We ran LDA on rhombohedral ordered Cd0.2Zn0.8S0.4Te0.6(11-20) surface [No. 160] (6.2-Å-thick slab) and found that its E_vac − E_CBM is 4.1 eV.